formula & case & functional & remark & lowest segregation energy, referenced to a substitutional site in bulk Ir (negative values favour segregation) [eV] \\
\hline
Cl at the Σ9 (221)[1-10] symmetric tilt grain boundary in fcc Ir & one solute atom per 0.89 nm² & RPBE & the same calculation in r2SCAN missed its lab check & -1.70 \\